{"compound": "scheelite-type SrWO4", "system": "-1.6% axial strain in the [110] direction", "method": "AM05", "calculated bandgap [eV]": 4.4}
{"compound": "Hg2SeS", "space_group": "Cmmm", "method": "r2SCANh", "cell volume per atom [Å³ per atom]": 29}